Computed values

compound	space group	functional	result
Sm₂CN₃Cl	Cmmm, #65	r2SCAN meta-GGA	number of electrons in occupied 3p states per Cl atom 5.5; centroid of the occupied Cl 3p PDOS (E_VBM = 0) -4.11 eV
UPb₂Tl₃Se₆	C2/m, #12	r2SCAN+rVV10	size of the spin moment per uranium atom with spin-orbit interaction included 1.25 μ_B
TlH₂I	Pmmn, #59	r2SCAN meta-GGA	r2SCAN band gap without spin-orbit coupling 3.28 eV
Ag₅Pt₂La₄	P2/m, #10	r2SCAN meta-GGA	total DOS at the Fermi energy calculated with SOC 0.62 per eV per atom
Zn₈Cu₂Pt	Imm2, #44	r2SCAN meta-GGA	cell volume per atom 13.9 A^3/atom
L12 AgPt₃	-	r2SCAN meta-GGA	electronic density of states at the Fermi level N(EF) 0.81 per eV per atom
Zr₂CaF₁₀	C2/c, #15	r2SCAN meta-GGA	mean atoms-in-molecules (AIM) basin volume for Ca 12.2 Å3; mean atoms-in-molecules (AIM) basin volume for Zr 9.7 Å3; mean atoms-in-molecules (AIM) basin volume for F 15.5 Å3
SrRb₄Br₆	R3̄c, #167	r2SCAN+rVV10	hole effective mass mh* in the (001) plane 10 mₑ; hole effective mass along c 26 mₑ
Ca2La4Ti5O18	R-3m	r2SCAN meta-GGA	energy above hull (E_hull) 54 meV atom⁻¹; cohesive energy per atom 6.79 eV atom⁻¹; density 5.59 g cm⁻³
Co₆FeTi₅	Immm, #71	r2SCAN meta-GGA	mean net atomic charge of Ti from Bader analysis 1.33 e; mean net atomic charge of Fe from Bader analysis 0.12 e; mean net atomic charge of Co from Bader analysis -1.13 e
Ti₂CBi	R3̄m, #166	r2SCAN meta-GGA	Ti–C nearest-neighbor distance 2.16 angstrom; Ti–Bi nearest-neighbor distance 3.08 angstrom
NO₂PF₆	Cmmm, #65	r2SCAN+rVV10	cell volume per atom 11.3 A^3/atom
InSeS	P2₁/c, #14	r2SCAN+rVV10	stiffness coefficient c44 14.0 GPa; stiffness coefficient c55 16.4 GPa; stiffness coefficient c66 19.9 GPa; stiffness coefficient c15 -1.8 GPa; stiffness coefficient c25 1.6 GPa; stiffness coefficient c35 5.0 GPa
MnPb₂NaF₁₁	C2/m, #12	r2SCAN+U	hole effective mass along c 1.5 mₑ
SnCr₃Na₃Se₈	R3̄m, #166	r2SCAN meta-GGA	cell volume per atom 22.5 A^3/atom
NpPbF₆	Fm3̄m, #225	r2SCAN+U	ΔEf -3.38 eV atom⁻¹
ZnPd₆Ba₂Ge	C2/m, #12	r2SCAN meta-GGA	interband ε2 at 3 eV 11; interband ε2 at 5 eV 4.4
InCoFeTi	F4̄3m, #216	r2SCAN meta-GGA	shear elastic modulus 75.9 GPa; Young modulus 191 GPa; lateral contraction ratio ν 0.26; density 8.02 g cm⁻³; bulk modulus of elasticity 133 GPa; universal anisotropy 0.25
TlCdVBr6	C2	r2SCAN+U+rVV10	calculated E_gap 1.22 eV
Co₃Zn₂O₈	P6₃mc, #186	r2SCAN+U	electron effective mass 11.00 mₑ
MgLa₄Si₃O₁₃	P6₃, #173	r2SCAN meta-GGA	shear elastic modulus 53.5 GPa; Young modulus 141 GPa; lateral contraction ratio ν 0.31; density 5.23 g cm⁻³; bulk modulus of elasticity 126 GPa; universal anisotropy 0.19
Cu₃MgY₄	Pmmm, #47	r2SCAN meta-GGA	ΔEf -0.15 eV atom⁻¹
Al₂Ni₆Y₃	Im3̄m, #229	r2SCAN meta-GGA	main component Vzz of the EFG tensor at Y 5.94 ×10²¹ V/m²; Y quadrupolar asymmetry parameter ηQ 0.00; main component Vzz of the EFG tensor at Ni -2.83 ×10²¹ V/m²; Ni quadrupolar asymmetry parameter ηQ 0.17; magnitude of the Ni quadrupole coupling constant 11.1 MHz; highest-frequency Ni NQR line 5.57 MHz
Cs₂VOF₄·H₂O	C2/c, #15	r2SCAN+U	spontaneous magnetization 0.067 T